| Formula | Symmetry | Case | Functional | Substitution energy [eV] |
|---|---|---|---|---|
| VNi2Si3 | No. 115 | Ti_V, sublattice concentration 1/4 | DFT-PBEsol | -1.06 |